Calculated properties

* La4NiSn2 in P21/m: r²SCAN occupation n_5d per La atom 2.1, band center ε_5d − E_F of occupied La states -1.74 eV, occupation n_4f per La atom 0.2, band center ε_4f − E_F of occupied La states -1.47 eV, occupation n_3d per Ni atom 8.8, band center ε_3d − E_F of occupied Ni states -2.59 eV
* TlFeScCl6 in C2: r2SCAN+U+rVV10 occupation n_3p per Cl atom 5.5, mean energy of the filled chlorine 3p states measured from the valence band edge -2.58 eV
* Fe3GaB in C2/m: r²SCAN occupation n_2p per B atom 2.8, band center ε_2p − E_F of occupied B states -5.03 eV
* C16H16O6 in P-1: r2SCAN+rVV10 occupation n_2p per C atom 2.7, mean energy of the filled carbon 2p states measured from the valence band edge -5.68 eV, occupation n_1s per H atom 0.7, mean energy of the filled hydrogen 1s states measured from the valence band edge -6.03 eV, occupation n_2p per O atom 4.3, mean energy of the filled oxygen 2p states measured from the valence band edge -4.90 eV